Computed values

Calculations on atomic F adsorbed on Al-terminated RuAl(100) precovered with 11.2 F per nm² (supercell area of 1.07 nm²) with r²SCAN+rVV10//rev-vdW-DF2 (remark: the same calculation in rev-vdW-DF2 missed its lab check on clean surfaces; the surface itself rearranges; the layer rearranges into a higher form than its reference, and a lower one may exist) yield an adsorption energy (negative if bound) of -4.94 eV and a change in adsorption energy from the clean surface (positive if weaker) of 0.78 eV.
With vdW-DF2, we obtain for Zr(NEtMe)4 adsorbed on bare TiN(100) (coverage 0.56 × 10¹⁴ cm⁻², molecular state) (remark: the same calculation in r2SCAN+rVV10 missed its lab check) an adsorption energy (negative if bound) of -1.66 eV.
Calculations on MoO2Cl2/H/Si0.5Ge0.5(100)-(2×1) with 1 ML H, i.e. one H per surface dimer atom (coverage 0.82 × 10¹⁴ cm⁻², molecular state) with RPBE-D3//r²SCAN+rVV10 (remark: not checked against measurements; one random arrangement of the alloy; at best metastable, as a reacted form is lower in r2SCAN+rVV10) yield an adsorption energy (negative if bound) of -0.47 eV.
With rev-vdW-DF2, we obtain for SiH3(NEt2) adsorbed on bare Cu(111) (coverage 1.14 × 10¹⁴ cm⁻², molecular state) (remark: the same calculation in r2SCAN+rVV10 missed its lab check) an adsorption energy (negative if bound) of -0.92 eV.
With RPBE-D3//r²SCAN+rVV10, we obtain for BuNH2 adsorbed on amorphous Si3N4 with 4.3 NH2 and 4.3 NH per nm² (coverage 0.86 × 10¹⁴ cm⁻², molecular state) (remark: not checked against measurements; one small patch, and a learned potential made the glass; the surface is metastable, as it has a lower form; a bond of the surface opens) an adsorption energy (negative if bound) of -1.07 eV.
Calculations on H2O2 adsorbed on silicon (100)-(2×1) terminated with one H per dimer atom (coverage 0.85 × 10¹⁴ cm⁻², molecular state) with HSE06-D3//r²SCAN+rVV10 (remark: not checked against measurements; at best metastable, as a reacted form is lower in r2SCAN+rVV10) yield an adsorption energy (negative if bound) of -0.27 eV.
Calculations on Al(C2H5)2I adsorbed on the Al/Sc-terminated Al3Sc(111) surface with rev-vdW-DF2 (remark: this method missed its lab check; an adsorbate has partly split; some starts fell apart, so it may be short-lived) yield an adsorption energy (negative if bound) of -2.00 eV and a formation energy (against Al(s), CH4(g), HI(g) and H2(g)) of -0.17 eV.
Calculations on O* on clean Al(111) (adsorbate density 0.91 nm^-2) with rev-vdW-DF2 (remark: the same calculation in r2SCAN+rVV10 missed its lab check) yield an adsorption energy (negative if bound) of -7.63 eV and an adsorption energy (against half a free O2 molecule) of -4.55 eV.
With HSE06-D3//r²SCAN+rVV10, we obtain for OH on non-crystalline SiO2 with 4.1 F per nm² (coverage 0.69 × 10¹⁴ cm⁻², molecular state) (remark: not checked against measurements; one small patch, and a learned potential made the glass; the surface is metastable, as it has a lower form) an adsorption energy (negative if bound) of -0.23 eV.
With ωB97M-V//r²SCAN+rVV10, we obtain for acetic acid adsorbed on bare bixbyite In2O3(111) (coverage 0.56 × 10¹⁴ cm⁻², molecular state) (remark: at best metastable, as a reacted form is lower in r2SCAN+rVV10) an adsorption energy (negative if bound) of -1.18 eV.
Calculations on AlCl3 adsorbed on bare tetragonal SrTiO3(001), TiO2-ended (coverage 0.83 per nm², intact) with rev-vdW-DF2//r²SCAN+rVV10 (remark: not checked against measurements; partly dissociated, with a bond stretched by over 18%; the real surface's reconstruction is left out; counts from the monomer, though the vapour can be largely dimers) yield an adsorption energy (negative if bound) of -3.55 eV.
Calculations on SiMe2Cl2 adsorbed on hydroxylated monoclinic HfO2(-111), with 2.3 terminal OH and 2.3 bridging OH per nm² (coverage 0.76 × 10¹⁴ cm⁻², molecular state) with rev-vdW-DF2//r²SCAN+rVV10 (remark: not checked against measurements; partly dissociated, with a bond stretched by over 18%; at best metastable, as a reacted form is lower in r2SCAN+rVV10) yield an adsorption energy (negative if bound) of -0.92 eV.
With optB88-vdW//rev-vdW-DF2, we obtain for SiBrI3 on Si-terminated TaSi2(10-12) (remark: the same calculation in rev-vdW-DF2 missed its lab check; some starts fell apart, so it may be short-lived) an adsorption energy (negative if bound) of -0.82 eV and a formation energy (against HBr(g), SiH4(g), HI(g) and H2(g)) of -3.64 eV.
With rev-vdW-DF2, we obtain for IrF5 adspecies on the Si-terminated (011) surface of IrSi (cell axes b < a < c) (remark: this method missed its lab check; some starts fell apart, so it may be short-lived) an adsorption energy (negative if bound) of -5.73 eV and a formation energy (against Ir(s), HF(g) and H2(g)) of 0.59 eV.
Calculations on adsorbed Cl atom on the bare (110) surface of InP (adsorbate density 0.68 nm^-2) with rev-vdW-DF2//r²SCAN+rVV10 (remark: the same calculation in r2SCAN+rVV10 missed its lab check) yield an adsorption energy (negative if bound) of -2.43 eV and an adsorption energy (against half a free Cl2 molecule) of -1.01 eV.
Calculations on H2O/H:4H-SiC(000-1), with each top-layer C bonded to a single H (coverage 1.02 × 10¹⁴ cm⁻², molecular state) with RPA@PBEsol//r²SCAN+rVV10 (remark: not checked against measurements) yield an adsorption energy (negative if bound) of -0.08 eV.
Calculations on atomic Br adsorbed on bare CoSi2(111), ending in a Si-Co-Si trilayer (adsorbate density 0.91 nm^-2) with RPBE (remark: not checked against measurements) yield an adsorption energy (negative if bound) of -2.43 eV and an adsorption energy (against half a free Br2 molecule) of -1.31 eV.
With RPBE//rev-vdW-DF2, we obtain for CHCOH on Ru(10-11) (remark: the same calculation in rev-vdW-DF2 missed its lab check) an adsorption energy (negative if bound) of -3.06 eV and a formation energy (against CH4(g), H2O(g) and H2(g)) of 2.58 eV.
Calculations on CH2F2 on O-precovered Ir(111) (quarter monolayer, fcc hollows, 2×2 periodicity) (coverage 0.98 × 10¹⁴ cm⁻², molecular state) with rev-vdW-DF2 (remark: not checked against measurements) yield an adsorption energy (negative if bound) of -0.27 eV.
With vdW-DF2, we obtain for Mo(NMe2)4 adsorbed on Co(0001), with a full layer of H in fcc hollows (coverage 1.19 × 10¹⁴ cm⁻², molecular state) (remark: not checked against measurements) an adsorption energy (negative if bound) of -1.14 eV.
With RPBE//rev-vdW-DF2, we obtain for CO2 on Si-terminated NbSi2(10-12) (remark: the same calculation in rev-vdW-DF2 missed its lab check; the surface itself rearranges; some starts fell apart, so it may be short-lived) an adsorption energy (negative if bound) of 0.23 eV and a formation energy (against H2O(g), CH4(g) and H2(g)) of 2.25 eV.
Calculations on H2O* on CH2CHCH2-precovered Mo(110), 2.7 CH2CHCH2 nm⁻² (supercell area of 1.12 nm²) with rev-vdW-DF2 (remark: this method missed its lab check on clean surfaces) yield an adsorption energy (negative if bound) of -0.53 eV and a change in adsorption energy from the clean surface (positive if weaker) of 0.15 eV.
With ωB97M-V//r²SCAN+rVV10, we obtain for CHF3 adsorbed on monolayer MoS2 (freestanding) (coverage 0.72 × 10¹⁴ cm⁻², molecular state) (remark: not checked against measurements) an adsorption energy (negative if bound) of -0.20 eV.
With r²SCAN+rVV10//rev-vdW-DF2, we obtain for MoOI4 on Si-terminated Mo5Si3(110) (remark: the same calculation in rev-vdW-DF2 missed its lab check; some starts fell apart, so it may be short-lived) an adsorption energy (negative if bound) of -4.91 eV and a formation energy (against Mo(s), HI(g), H2O(g) and H2(g)) of -5.80 eV.
Calculations on NH3 adsorbed on Ru/Si-terminated CsCl-type RuSi(110) with r²SCAN+rVV10//rev-vdW-DF2 (remark: the same calculation in rev-vdW-DF2 missed its lab check) yield an adsorption energy (negative if bound) of -1.10 eV.
With optB88-vdW//rev-vdW-DF2, we obtain for SiF2(CH3)2 on W(110) (remark: the same calculation in rev-vdW-DF2 missed its lab check) an adsorption energy (negative if bound) of -0.53 eV and a formation energy (against CH4(g), SiH4(g), HF(g) and H2(g)) of -2.97 eV.
With rev-vdW-DF2, we obtain for NiCp(NO) adsorbed on Al/Ni-terminated NiAl(110) (remark: this method missed its lab check) an adsorption energy (negative if bound) of -2.10 eV and a formation energy (against Ni(s), CH4(g), NH3(g), H2O(g) and H2(g)) of 7.09 eV.
Calculations on atomic F adsorbed on hydroxylated monoclinic ZrO2(-111), with 2.3 terminal OH, 2.3 bridging OH and 2.3 H2O per nm² (adsorbate density 0.75 nm^-2) with r²SCAN+rVV10 (remark: not checked against measurements) yield an adsorption energy (negative if bound) of -2.70 eV and an adsorption energy (against half a free F2 molecule) of -1.84 eV.
Calculations on O3 on non-crystalline Al2O3 with 7.2 F per nm² (coverage 0.90 × 10¹⁴ cm⁻², molecular state) with rev-vdW-DF2//r²SCAN+rVV10 (remark: not checked against measurements; the gap nearly closes, so it's sensitive to the cell and method; one small patch, and a learned potential made the glass; the surface is metastable, as it has a lower form) yield an adsorption energy (negative if bound) of -0.65 eV.
With vdW-DF2, we obtain for Ti(OMe)4 adsorbed on bare NiSi(010), in the setting Pnma, whose b is the shortest axis (coverage 0.89 × 10¹⁴ cm⁻², molecular state) (remark: not checked against measurements; partly dissociated, with a bond stretched by over 18%; the thin slab distorts; counts from the monomer, though the vapour can be largely dimers; the surface is metastable, as it has a lower form) an adsorption energy (negative if bound) of -1.71 eV.
With rev-vdW-DF2//r²SCAN+rVV10, we obtain for Ta(NMe2)5 adsorbed on hydroxylated rutile SnO2(110), with 4.7 terminal OH and 4.7 bridging OH per nm² (coverage 0.78 × 10¹⁴ cm⁻², molecular state) (remark: not checked against measurements; the gap nearly closes, so it's sensitive to the cell and method; depends on the slab's thickness) an adsorption energy (negative if bound) of -0.87 eV.
Calculations on NH3 on Rh(111) with r²SCAN+rVV10//rev-vdW-DF2 (remark: the same calculation in rev-vdW-DF2 missed its lab check; the slab's lower magnetic state isn't used) yield an adsorption energy (negative if bound) of -1.26 eV.